Calculated properties

crystal, symmetry, theory, remark, formation energy referenced to the Cmcm phases of CdIrSn2 and CdIrAl2 [meV atom⁻¹]
Cd2Ir2Al3Sn, Cm, vdW-DF-C09, doubtful: it includes the strain energy of another functional's geometry, -12.30